First-principles data

a single O adatom on bare InAs(110) by transition-state theory on r²SCAN+rVV10 (remark: this method missed its lab check on barriers; the saddle lies beneath the surface; may depend on the cell and k-mesh; the prefactor is assumed, and may be tenfold off) -> adatom hop rate per path along the easy diffusion direction at 25 °C 2.3e-12 s⁻¹, adatom hop rate per path along the easy diffusion direction at 100 °C 2e-07 s⁻¹, adatom hop rate per path along the easy diffusion direction at 250 °C 0.082 s⁻¹, adatom hop rate per path along the easy diffusion direction at 400 °C 110 s⁻¹
Pb adatom on Hf(0001) by transition-state theory on r²SCAN+rVV10 with PBEsol's prefactor (remark: this method missed its lab check on barriers; the slab's magnetism may be an artefact; only a scale, as the barrier is under 3 kT) -> adatom hop rate per path along the easy diffusion direction at 400 °C 7.3e+10 s⁻¹
single copper adatom on two pseudomorphic layers of Zn on Cu(111) by transition-state theory on RPBE with r²SCAN+rVV10's prefactor (remark: not checked against measurements; the adatom is metastable, as it's lower once it enters or rearranges the surface; the added element's arrangement is assumed; only a scale, as the barrier is under 3 kT) -> adatom hop rate per path along the easy diffusion direction at 25 °C 4.5e+11 s⁻¹, adatom hop rate per path along the easy diffusion direction at 100 °C 6.3e+11 s⁻¹
F adatom on Ru(101̄0) by transition-state theory on r²SCAN+rVV10 with PBEsol's prefactor (remark: this method missed its lab check on barriers; the slab's magnetism may be an artefact; only a scale, as the barrier is under 3 kT) -> adatom hop rate per path along the easy diffusion direction at 400 °C 4e+11 s⁻¹
a single Pb adatom on Pd(100) by transition-state theory on PBEsol (remark: the same calculation in r2SCAN+rVV10 missed its lab check on barriers) -> adatom hop rate per path along the easy diffusion direction at 25 °C 3.1 s⁻¹, adatom hop rate per path along the easy diffusion direction at 100 °C 730 s⁻¹, adatom hop rate per path along the easy diffusion direction at 250 °C 360000 s⁻¹, adatom hop rate per path along the easy diffusion direction at 400 °C 1.1e+07 s⁻¹
a single Fe adatom on bare WC(0001), ending in W by transition-state theory on rev-vdW-DF2 with r²SCAN+rVV10's prefactor (remark: the same calculation in r2SCAN+rVV10 missed its lab check on barriers) -> adatom hop rate per path along the easy diffusion direction at 25 °C 7.9e+06 s⁻¹, adatom hop rate per path along the easy diffusion direction at 100 °C 1e+08 s⁻¹, adatom hop rate per path along the easy diffusion direction at 250 °C 1.9e+09 s⁻¹, adatom hop rate per path along the easy diffusion direction at 400 °C 9.6e+09 s⁻¹
W adatom on Nb(110) by transition-state theory on PBEsol with r²SCAN+rVV10's prefactor (remark: the same calculation in r2SCAN+rVV10 missed its lab check on barriers) -> adatom hop rate per path along the easy diffusion direction at 25 °C 420 s⁻¹, adatom hop rate per path along the easy diffusion direction at 100 °C 35000 s⁻¹, adatom hop rate per path along the easy diffusion direction at 250 °C 5.4e+06 s⁻¹, adatom hop rate per path along the easy diffusion direction at 400 °C 8.9e+07 s⁻¹
Cr adatom on Al(110) by transition-state theory on RPBE with r²SCAN+rVV10's prefactor (remark: the same calculation in r2SCAN+rVV10 missed its lab check on barriers; the adatom is metastable, as it's lower once it enters or rearranges the surface) -> adatom hop rate per path along the easy diffusion direction at 25 °C 46000 s⁻¹, adatom hop rate per path along the easy diffusion direction at 100 °C 1.8e+06 s⁻¹, adatom hop rate per path along the easy diffusion direction at 250 °C 1.1e+08 s⁻¹, adatom hop rate per path along the easy diffusion direction at 400 °C 1.1e+09 s⁻¹